Simulation summary

Crystal & Space group & System & Functional & low-frequency dielectric constant & measured \\
\hline
rock-salt SrO & Fm-3m & - & r²SCAN+D4 & 17 & static permittivity 13 \\
monoclinic Ba$_6$S$_5$Te & C2/m & under +2.25% shear between [001] and [010] & DFT (PBEsol) & 16 & - \\